First-principles data

1. the reaction CHC(O)CH2O* + O* → CHC(O)CHO* + OH* on Cu(111): harmonic transition-state theory on rev-vdW-DF2 (remark: this method missed its lab check on barriers) base-10 logarithm of the per-site forward rate constant in s⁻¹ at 200 °C and unit coverages 2.4, base-10 logarithm of the per-site forward rate constant in s⁻¹ at 300 °C and unit coverages 4.3, base-10 logarithm of the per-site forward rate constant in s⁻¹ at 400 °C and unit coverages 5.6, common logarithm of the rate constant of the back reaction in s⁻¹ per site, at 300 °C and unit coverages -0.6
2. H-precovered Si(001)-(2×1), reaction site excepted, with one Sn atom in the subsurface directly under the site, reaction Si2H6(g) → SiH3* + SiH3* (dissociative adsorption) at the two atoms of one dimer (bare Si and bare Si), periodic surface cell, 2.36 nm²: r2SCAN+rVV10 (remark: this method missed its lab check on barriers) barrier height referenced to the adsorbed state 0.58 eV, TS energy vs. separated reactants 0.10 eV, backward reaction barrier 2.70 eV, maximum uphill energy along the reaction pathway, from any state to any later one 0.58 eV
3. amorphous InGaZnO4 (cooled at 270 K/ps), Zn atom (bonded to 5 O; 3.80 Å from the defect) at an O vacancy holding two H (charge 0; as two H on metals; the missing O was bonded to 2 In and 2 Ga; nearest metals Ga at 1.8 Å, In at 2.1 Å, Ga at 2.4 Å, In at 2.5 Å and In at 3.6 Å): HSE06 on r2SCAN geometries (remark: such values missed their lab check; a learned potential made the glass) ⁶⁷Zn C_Q 9.2 MHz
4. clean Si(001)-2×1, band of the Si-Cl stretch of Cl bonded to Si (one mode per cell) at the reacting site after the step SiH3Cl(g) → SiH2Cl* + H* (at the two atoms of one dimer (bare Si and bare Si)), 2.4 nm² cell: DFT-PBEsol (remark: the product may have lower forms) bond length averaged over the stretching bonds 2.079 Å
5. Ni in place of one Si atom 1.9 Å below the Si-terminated NbSi2(10-12) surface: RPBE on rescaled rev-vdW-DF2 geometries (remark: the same calculation in rev-vdW-DF2 missed its lab check on pure metals) formation energy of substitutional Ni with respect to elemental solid Si and ferromagnetic bulk Ni 0.98 eV, impurity segregation energy, E(this site) − E(same site type 4.1 Å deep) -0.26 eV
6. interstitial hydrogen near the interface of a HfO₂/SiO₂ stack on Si₀.₇₅Ge₀.₂₅(001) strained to the Si lattice, within Si₀.₇₅Ge₀.₂₅ at 0.5 Å from interface 4, formed by its lower (001) surface and SiO₂, with bonds to 1 Si and 1 Si in charge states +1 and -1, respectively: DFT-HSE06 (remark: one site in one model; a metastable level; this method missed its lab check; includes rebonding) vertical charge transition level above the Si₀.₇₅Ge₀.₂₅ VBM (charge 0 → +1) 0.21 eV, energy gained by relaxing the defect in charge state +1 from the geometry of charge state 0 0.44 eV, offset ΔQ of the potential energy minima in the configuration coordinate diagram, +1/0 11.1 amu^½ Å
7. hydrogenated amorphous silicon carbide (SiC:H) with 42% H (modelled as Si40C44H60), one Ar atom, at one cell's bottleneck, centred 0.98 Å from the nearest atom of the undisturbed glass, closest contact Ar to H 2.23 Å, at the transition state: r2SCAN+rVV10 (remark: the glass is a bond-switching model; the top is approximate, as no saddle converged) q_Bader(Ar) -0.03 e, max. glass-atom displacement 1.37 Å, strain energy E_strain of the host glass 1.59 eV
8. gas-phase reaction AlMe2(OAc) → AlMe2 + OAc: a collision-limit estimate on ωB97M(2)//PBE0-D3(BJ) (remark: not checked against measurements) log10(k∞,max/s⁻¹) at 200 °C -45.2, log10(k∞,max/s⁻¹) at 300 °C -33.9, log10(k∞,max/s⁻¹) at 400 °C -26.0